At the DD-PBE0 on HSE06 geometries level, As on Hf's site in monoclinic HfO2 (P21/c) (charge 0, spin 1/2, about C1 symmetry, nucleus: O with 3 Hf at 2.09 to 2.20 Å and 1 As at 2.40 Å, 2.4 Å from the atom with the most spin) (remark: this charge is never the stable one) shows a ¹⁷O A_iso of -26.8 MHz, an electron–nuclear dipolar coupling constant T for ¹⁷O (A∥ = A_iso + 2T) of -9.79 MHz, a ¹⁷O C_Q of -1.90 MHz and a N↑ − N↓ in the atom's Voronoi cell of 0.064 electrons.

At the HSE06 level, the (Oᵢ–Oᵢ) defect complex in bixbyite In₂O₃ (Ia3̄) (charge +1, spin 1/2, about C1 symmetry, nucleus: O with 1 O at 1.33 Å and 2 In at 2.23 to 2.28 Å, 1.33 Å from the atom with the most spin) shows a ¹⁷O A_iso of -31.6 MHz, an electron–nuclear dipolar coupling constant T for ¹⁷O (A∥ = A_iso + 2T) of -64.3 MHz, a ¹⁷O C_Q of -14.7 MHz, an EFG asymmetry parameter η of 0.74, a N↑ − N↓ in the atom's Voronoi cell of 0.355 electrons and a N_s↑ − N_s↓ in the atom's PAW sphere of 0.006 electrons.

According to HSE06, V_Ti in tetragonal O₃SrTi (I4/mcm) (charge -1, spin 1/2, about C1 symmetry, nucleus: O with 1 Ti at 1.76 Å and 4 Sr at 2.58 to 2.71 Å, 3.47 Å from the atom with the most spin) (remark: this charge is never the stable one; the state is in doubt; some of the distortion may be the host's own) has a ¹⁷O A_iso of -4.40 MHz, an electron–nuclear dipolar coupling constant T for ¹⁷O (A∥ = A_iso + 2T) of -1.62 MHz, a ¹⁷O C_Q of 1.84 MHz, an EFG asymmetry parameter η of 0.05, a N↑ − N↓ in the atom's Voronoi cell of 0.009 electrons and a N_s↑ − N_s↓ in the atom's PAW sphere of 0.001 electrons.

According to DD-PBE0 on HSE06 geometries, Mg on Al's site next to a vacancy of Al in alpha-Al2O3 (R-3c) (charge -1, spin 1/2, about C1 symmetry, nucleus: O with 3 Al at 1.86 to 1.92 Å, with the most spin) (remark: the ground state is unsure) has a ¹⁷O A_iso of -57.1 MHz, an electron–nuclear dipolar coupling constant T for ¹⁷O (A∥ = A_iso + 2T) of -127 MHz, a ¹⁷O C_Q of -13.9 MHz and a N↑ − N↓ in the atom's Voronoi cell of 0.822 electrons.